Calculated properties

With vdW-DF-cx, we obtain for a (112̄0)-oriented ordered In₀.₅Ga₀.₅Te surface (R3̄m, #166) (6.4-Å-thick slab) an average DOS within approximately ±0.2 eV of the Fermi level of 0.282 states/eV per atom. With DFT (PBE), we obtain for MnVB₂ (Amm2, #38) an average DOS within approximately ±0.2 eV of the Fermi level of 0.641 states/eV per atom, an avg. Fermi velocity vF of 2.775 10⁵ m/s, a spin polarization near EF of 35.05 % and a largest local spin magnetic moment μ_spin of 1.526 μB. With DFT (PBEsol), we obtain for the (001) surface of Cd (I4/mmm) (13.0 Å film) an average DOS within approximately ±0.2 eV of the Fermi level of 0.376 states/eV per atom. With PW91, we obtain for the (100) surface of HfWTe8 (P422) (6.5 Å film) an average DOS within approximately ±0.2 eV of the Fermi level of 0.740 states/eV per atom. With DFT (PBE), we obtain for the (110) surface of NbC (F-43m) (5.1 Å film) an average DOS within approximately ±0.2 eV of the Fermi level of 0.560 states/eV per atom. Calculations on a (1 1 0)-oriented LiInO surface (P4/mmm, #123) (10.7-Å-thick slab) with DFT (PBEsol) yield an average DOS within approximately ±0.2 eV of the Fermi level of 0.184 states/eV per atom. With RPBE, we obtain for a (0 0 1)-oriented Pt₂Nb surface (Immm, #71) (4.2-Å-thick slab) an average DOS within approximately ±0.2 eV of the Fermi level of 1.029 states/eV per atom. Calculations on a (1 0 0)-oriented epsilon-SnCu₃ surface (Pmmn, #59) (4.3-Å-thick slab) with DFT (LDA) yield an average DOS within approximately ±0.2 eV of the Fermi level of 0.492 states/eV per atom. Calculations on a (0 1 0)-oriented MoW₂ surface (Fmmm, #69) (8.9-Å-thick slab) with DFT (PBE) yield an average DOS within approximately ±0.2 eV of the Fermi level of 0.839 states/eV per atom. Calculations on a (0 1 0)-oriented ZrHfCo₄Si₄ surface (C2/m, #12) (3.7-Å-thick slab) with WC yield an average DOS within approximately ±0.2 eV of the Fermi level of 0.941 states/eV per atom. With DFT (PBE), we obtain for a (112̄0)-oriented AlCuCo surface (P3m1, #156) (5.3-Å-thick slab) an average DOS within approximately ±0.2 eV of the Fermi level of 0.885 states/eV per atom, a spin polarization near EF of -39.88 % and a largest local spin magnetic moment μ_spin of 1.484 μB. With DFT (PBEsol), we obtain for a (1 1 0)-oriented Ru₂WTi surface (P4/mmm, #123) (12.5-Å-thick slab) an average DOS within approximately ±0.2 eV of the Fermi level of 0.842 states/eV per atom. With optB86b-vdW, we obtain for a (1 0 0)-oriented beta-tin surface (8.7-Å-thick slab) an average DOS within approximately ±0.2 eV of the Fermi level of 0.567 states/eV per atom. With PBE+D3(BJ), we obtain for a sheet of SnZrSe₂Te₂ (P2/m, #10) (1L) (remark: doubtful) an average DOS within approximately ±0.2 eV of the Fermi level of 0.280 states/eV per atom. Calculations on a (1 1 0)-oriented δ-hafnium nitride surface (9.5-Å-thick slab) with DFT (PBE) yield an average DOS within approximately ±0.2 eV of the Fermi level of 0.408 states/eV per atom. Calculations on a (1 0 0)-oriented NiTiGe₂ surface (Pmn2₁, #31) (5.8-Å-thick slab) with DFT (LDA) yield an average DOS within approximately ±0.2 eV of the Fermi level of 0.794 states/eV per atom. With r²SCAN+SOC, we obtain for a (1 0 0)-oriented WGeSi surface (I4mm, #107) (6.5-Å-thick slab) an average DOS within approximately ±0.2 eV of the Fermi level of 0.668 states/eV per atom. Calculations on a (112̄0)-oriented VNbN₂ surface (P3m1, #156) (4.7-Å-thick slab) with DFT (PBE) yield an average DOS within approximately ±0.2 eV of the Fermi level of 0.501 states/eV per atom. Calculations on a sheet of 2H-tantalum disulfide (2-layer) with PBE+D3(BJ) yield an average DOS within approximately ±0.2 eV of the Fermi level of 0.742 states/eV per atom. Calculations on a (0001)-oriented Zn₃Li surface (P6₃/mmc, #194) (8.7-Å-thick slab) with DFT (LDA) yield an average DOS within approximately ±0.2 eV of the Fermi level of 0.327 states/eV per atom. Calculations on a (0 1 0)-oriented NbTiCN surface (C2/m, #12) (7.7-Å-thick slab) with DFT (r2SCAN) yield an average DOS within approximately ±0.2 eV of the Fermi level of 0.411 states/eV per atom. Calculations on a (1 1 1)-oriented bcc thallium surface (12.6-Å-thick slab) with RPBE (remark: doubtful) yield an average DOS within approximately ±0.2 eV of the Fermi level of 0.494 states/eV per atom. With DFT (PBEsol), we obtain for the (010) surface of Ag2CuAl (Cm) (5.9 Å film) an average DOS within approximately ±0.2 eV of the Fermi level of 0.267 states/eV per atom. Calculations on a (1 1 0)-oriented Ag₂Sc surface (I4/mmm, #139) (10.1-Å-thick slab) with DFT (r2SCAN) yield an average DOS within approximately ±0.2 eV of the Fermi level of 0.659 states/eV per atom.